DFT results

When the initial uptake of MoO2Cl2 after the inhibitor 2,2,6,6-tetramethyl-3,5-heptanedione (enol) (100 Pa; a layer with a one-molecule gap in each cell wherever it stays) on clean Mo(110) compared with amorphous SiO2 with an OH density of 4.1 nm⁻² (P_prec = 10 Pa) is calculated with transition-state theory on r2SCAN+rVV10 (no better than guessing on published processes) (remark: this method missed its lab check on sticking probabilities; first steps on ideal surfaces, not a film's selectivity; one patch of a glass that a learned potential made; the slab has a lower form; this approach missed its lab check on selectivity; uptake on Mo(110) may be too high; uptake on SiO2 may be too low), the log10 of the ratio of the uptake rate on Mo(110) to that on SiO2 at 250 °C is 0.8, the log10 of the ratio of the uptake rate on Mo(110) to that on SiO2 at 400 °C is 1.7 and the log10 of the ratio of the uptake rate on Mo(110) to that on SiO2 at 550 °C is 2.2.